Calculations on the cleavage of the Si-O bond in SiH(SiH3)2-OH (Si cluster model) by aqueous HF (3 added explicit waters, c(etchant) = 1 mol/L, along the associative path) with LC-ωPBE-D3(BJ)/SMD//B3LYP-D4 (remark: this method missed its lab check; the change with temperature is unreliable) yield a log10 of the reaction rate per bond in 1/s from the Eyring equation at 80 °C with 1 M etchant of 2.4. Calculations on aqueous-phase OH⁻ attack cleaving the Nb–N linkage of the NbO(OH)2-NHNbO(OH)2 cluster representing an oxidized niobium nitride surface (with 3 extra water molecules treated explicitly, 1 mol L⁻¹ etchant, via hydrolysis) with r2SCAN-D4/SMD//B3LYP-D4 (remark: this method missed its lab check; the change with temperature is unreliable; the metal has fewer neighbors than in many solids, so may react far more easily than its film; the metal may hold too few waters; ωB97M-V's barriers on metals are below measured ones; forms with a further bridge, which can be much lower, were left out) yield a log10 of the reaction rate per bond in 1/s from the Eyring equation at 80 °C with 1 M etchant of 5.7. Calculations on the aqueous cleavage of the Zr-O bond of Zr(OH)2F-OZr(OH)3 (a cluster model of ZrO2) by HCl (3 further explicit waters, etchant at 1 mol/L, its parts already together, a path on which the metal first binds the new group) with r2SCAN-D4/SMD//B3LYP-D4 (remark: this method missed its lab check; the change with temperature is unreliable; the metal has fewer neighbors than in many solids, so may react far more easily than its film; the metal may hold too few waters; ωB97M-V's barriers on metals are below measured ones; forms with a further bridge, which can be much lower, were left out) yield a base-10 logarithm of the per-bond Eyring rate in s⁻¹ at 80 °C and a pre-associated etchant concentration of 1 mol L⁻¹ of 5.6. With PBE0-D3(BJ)/SMD//B3LYP-D4, we obtain for the aqueous cleavage of the Si-Br bond of SiH3-Br by HF (3 further explicit waters, etchant at 1 mol/L, associative path) (remark: this method missed its lab check; the change with temperature is unreliable) a log10 of the reaction rate per bond in 1/s from the Eyring equation at 80 °C with 1 M etchant of 7.9. With LC-ωPBE-D3(BJ)/SMD//B3LYP-D4, we obtain for HF2⁻-mediated Si–Si scission of Si(SiH3)(SnH3)(OH)-SiH3 (a cluster representing SiGeSn) in aqueous medium (3 added explicit waters, c(etchant) = 1 mol/L, along the associative path) (remark: this method missed its lab check; the change with temperature is unreliable; B3LYP-D4 and ωB97M-V disagree, so the saddle may be misplaced) a log10 of the reaction rate per bond in 1/s from the Eyring equation at 80 °C with 1 M etchant of -4.1. With ωB97M-V/C-PCM//B3LYP-D4, we obtain for F⁻ attack on an InF2(H2O)-OIn(OH)2(H2O) cluster representing In2O3 with In–O bond rupture in aqueous medium (3 extra explicit H2O, [etchant] = 1 M, incoming ligand coordinates to the metal first) (remark: this method missed its lab check; the change with temperature is unreliable; the metal has fewer neighbors than in many solids, so may react far more easily than its film; the metal may hold too few waters; ωB97M-V's barriers on metals are below measured ones; forms with a further bridge, which can be much lower, were left out) a log10 of the reaction rate per bond in 1/s from the Eyring equation at 80 °C with 1 M etchant of 3.7. Calculations on the aqueous cleavage of the Ga-As bond of Ga(OH)2(H2O)-AsH2 (a cluster model of GaAs) by water (2 further explicit waters, in pure water, hydrolysis) with r2SCAN-D4/SMD//B3LYP-D4 (remark: this method missed its lab check; the change with temperature is unreliable; the metal has fewer neighbors than in many solids, so may react far more easily than its film; the metal may hold too few waters; ωB97M-V's barriers on metals are below measured ones) yield a common logarithm of the transition-state theory (TST) rate per bond per second in pure water at 80 °C of 3.0 and a common logarithm of the transition-state theory (TST) rate per bond per second in pure water at 160 °C of 3.2. With ωB97M-V/C-PCM//B3LYP-D4, we obtain for the HF-mediated splitting of the In–O bond in the In(OH)2(H2O)-OSi(OH)3 cluster model of indium silicate in aqueous media (3 extra explicit H2O, [etchant] = 1 M, incoming ligand coordinates to the metal first) (remark: this method missed its lab check; the change with temperature is unreliable; the metal has fewer neighbors than in many solids, so may react far more easily than its film; the metal may hold too few waters; ωB97M-V's barriers on metals are below measured ones; forms with a further bridge, which can be much lower, were left out) a log10 of the reaction rate per bond in 1/s from the Eyring equation at 80 °C with 1 M etchant of 7.3. With r2SCAN-D4/SMD//B3LYP-D4, we obtain for the aqueous cleavage of the Sn-O bond of Sn(OH)3-OSn(OH)3 (a cluster model of SnO2) by HF2⁻ (no further explicit waters, etchant at 1 mol/L, a path on which the metal first binds the new group) (remark: this method missed its lab check; the change with temperature is unreliable; the metal has fewer neighbors than in many solids, so may react far more easily than its film; the metal may hold too few waters; with so few waters the separated reactants lie too high, so the etchant seems too reactive; ωB97M-V's barriers on metals are below measured ones; forms with a further bridge, which can be much lower, were left out) a log10 of the reaction rate per bond in 1/s from the Eyring equation at 80 °C with 1 M etchant of -2.8. With r2SCAN-D4/SMD//B3LYP-D4, we obtain for the wet-etch step in which aqueous OH⁻ breaks the Ge-O bond of the SiGe oxide model Ge(OH)3-OSiH3 (3 added explicit waters, c(etchant) = 1 mol/L, along the associative path) (remark: this method missed its lab check; the change with temperature is unreliable) a log10 of the reaction rate per bond in 1/s from the Eyring equation at 80 °C with 1 M etchant of 8.9. With LC-ωPBE-D3(BJ)/SMD//B3LYP-D4, we obtain for the aqueous oxidation of the Si-Si bond of SiH2(OH)-SiH2PH2 (a cluster model of phosphorus-doped silicon) by HO2⁻ (multistep oxidation in 1 M etchant with 3 extra explicit solvent waters) (remark: this method missed its lab check; the change with temperature is unreliable) a log10 of the reaction rate per bond in 1/s from the Eyring equation at 80 °C with 1 M etchant of 5.5. Calculations on the aqueous cleavage of the Sn-O bond of Sn(CH3)(OH)2-OSn(OH)2CH3 (a cluster model of a tin-oxo resist) by HF with H3O⁺ (route starting with metal binding of the new group, in 1 M pre-associated etchant with 3 extra explicit solvent waters) with r2SCAN-D4/SMD//B3LYP-D4 (remark: this method missed its lab check; the change with temperature is unreliable; the metal has fewer neighbors than in many solids, so may react far more easily than its film; the metal may hold too few waters; ωB97M-V's barriers on metals are below measured ones; forms with a further bridge, which can be much lower, were left out) yield a base-10 logarithm of the per-bond Eyring rate in s⁻¹ at 80 °C and a pre-associated etchant concentration of 1 mol L⁻¹ of 6.3.